DFT results

We ran r2SCAN+rVV10 on Sn<sub>2</sub>Sb<sub>2</sub>Te<sub>4</sub>S in P-3m1 and found that its distance to the next valence band is 0.61 eV.
We ran r2SCAN on Al<sub>2</sub>Si<sub>2</sub>O<sub>7</sub> in C2/m and found that its distance to the next valence band is 0.00 eV.
When Cs<sub>4</sub>KReO<sub>6</sub> in C2/m is calculated with r2SCAN, the distance to the next valence band is 0.01 eV.
When Cs<sub>2</sub>CdSn in Cmcm is calculated with r2SCAN, the distance to the next valence band is 0.44 eV.